Simulation summary

BaLa2Th(BO3)4 in P-1, (110) surface by r²SCAN => ionization potential (IP) 5.88 eV
Mg4HfN4 in I-4 by r²SCAN => splitting between the lowest and next conduction bands at the conduction band minimum 3.34 eV, minimum splitting between the top two valence bands near the VBM 0.04 eV, m_h* along the lightest direction 2.94 m_0, m_h* along the heaviest direction 12.14 m_0, energy separation between the VBM and the opposite-spin valence band edge 0.00 eV, splitting between the top two valence bands at the VBM 0.20 eV
HgAsO2 in P21/c by r²SCAN+rVV10 => computed minimum vertical gap between the valence and conduction bands 2.03 eV
defect chalcopyrite HgAl2Te4 by HSEsol => computed minimum vertical gap between the valence and conduction bands 1.96 eV, computed band gap with SOC 1.63 eV, ρ_calc 5.76 g/cm3, energy relative to competing phases -27 meV per atom [experiment: density 5.81 g/cm³ (defect chalcopyrite, structure assignment uncertain)]